First-principles data

monoclinic Nb2RuSi2 (space group C2/m, monoclinic) | r2SCAN meta-GGA | reflectivity (450 nm) 54 % | reflectivity (550 nm) 56 % | reflectivity (633 nm) 56 % | reflectivity (650 nm) 56 %
Sr3Rh2Bi4 (space group C2/m) | r2SCAN+rVV10 | ε2^inter(3 eV) 11 | ε2^inter(5 eV) 7.1